DFT results

## Y2Au4In3 [P-3m1]
HSE results
remark: doubtful: it includes the strain energy of another functional's geometry
formation enthalpy: -0.62 eV per atom

## Mn2Co3Zn [P-3m1, trigonal]
BEEF-vdW results
formation enthalpy: -0.02 eV per atom

## Cd2Hg2Se3S [Pm, monoclinic]
r²SCAN results
formation enthalpy: -0.48 eV per atom

## TiNi2Zn [P4/mmm, tetragonal]
HSE results
formation enthalpy: -0.33 eV per atom